Simulation summary

[r2SCAN] orthorhombic CaIrInSn [Cmc21]: (ρλ)_max (worst transport axis) = 28.1 ×10⁻¹⁶ Ω m²
[r2SCAN] monoclinic Pd4Cu3Ge2 [C2/m]: (ρλ)_max (worst transport axis) = 19.1 ×10⁻¹⁶ Ω m²
[r2SCAN] tetragonal La2AuZn3Ge4 [P-4m2]: (ρλ)_max (worst transport axis) = 87.8 ×10⁻¹⁶ Ω m²
[r2SCAN] monoclinic Au8Sn3Bi3 [C2/m]: (ρλ)_max (worst transport axis) = 34.8 ×10⁻¹⁶ Ω m²
[r2SCAN] TaRh6Pt2 [C2/m]: (ρλ)_max (worst transport axis) = 10.5 ×10⁻¹⁶ Ω m²
[r2SCAN+U] quadruple perovskite BiMn7O12 [Cm]: (ρλ)_max (worst transport axis) = 74.4 ×10⁻¹⁶ Ω m², transport spin polarization Pt = 100 %
[r2SCAN] monoclinic Fe2RhPd2 [C2/m]: (ρλ)_max (worst transport axis) = 12.9 ×10⁻¹⁶ Ω m², transport spin polarization Pt = 55 %
[r2SCAN+rVV10] monoclinic Sc3Bi2Se [C2/m]: (ρλ)_max (worst transport axis) = 26.7 ×10⁻¹⁶ Ω m²
[r2SCAN] tetragonal Hf2TaBi [P4/mmm]: (ρλ)_max (worst transport axis) = 16.7 ×10⁻¹⁶ Ω m²
[r2SCAN] monoclinic LaIrC2 [Cc]: (ρλ)_max (worst transport axis) = 239 ×10⁻¹⁶ Ω m²
[r2SCAN+rVV10] Y2AgTe [Cmcm]: (ρλ)_max (worst transport axis) = 68.0 ×10⁻¹⁶ Ω m²
[r2SCAN] orthorhombic Ti3AgZn4 [Pmmm]: (ρλ)_max (worst transport axis) = 31.8 ×10⁻¹⁶ Ω m²
[r2SCAN+rVV10] orthorhombic PdTe4 [Pmna]: (ρλ)_max (worst transport axis) = 49.5 ×10⁻¹⁶ Ω m²
[r2SCAN+rVV10] monoclinic MnPdTe4 [C2/m]: (ρλ)_max (worst transport axis) = 34.0 ×10⁻¹⁶ Ω m²
[r2SCAN] Sc4SiSb [C2/c]: (ρλ)_max (worst transport axis) = 48.0 ×10⁻¹⁶ Ω m², transport spin polarization Pt = 1 %
[r2SCAN] tetragonal Ba2Zn4InSn3 [P-4m2]: (ρλ)_max (worst transport axis) = 90.2 ×10⁻¹⁶ Ω m²
[r2SCAN+U] tetragonal YbMnO4 [I41/amd]: (ρλ)_max (worst transport axis) = 466 ×10⁻¹⁶ Ω m², transport spin polarization Pt = 100 %
[r2SCAN] hexagonal MgRhB [P6222]: (ρλ)_max (worst transport axis) = 60.5 ×10⁻¹⁶ Ω m²
[r2SCAN] monoclinic Ag4Ga3Al [C2/m]: (ρλ)_max (worst transport axis) = 12.7 ×10⁻¹⁶ Ω m²
[r2SCAN] orthorhombic Mn3Ir4Ga [Pmmm]: (ρλ)_max (worst transport axis) = 772 ×10⁻¹⁶ Ω m²
[r2SCAN] tetragonal Ba2MgPt4Ge3 [P-4m2]: (ρλ)_max (worst transport axis) = 22.4 ×10⁻¹⁶ Ω m²
[r2SCAN] hexagonal Hf3CuAl3Ge2 [P-62m]: (ρλ)_max (worst transport axis) = 75.1 ×10⁻¹⁶ Ω m²
[r2SCAN] hexagonal Zr5GaSb3 [P63/mcm]: (ρλ)_max (worst transport axis) = 40.9 ×10⁻¹⁶ Ω m²
[r2SCAN] trigonal Y2RuZn6 [P-3m1]: (ρλ)_max (worst transport axis) = 17.9 ×10⁻¹⁶ Ω m²